## MgY2 (P4/mmm)
PET-MAD-S 1.6 (machine-learned potential) results
V/N: 29.8 Å³/atom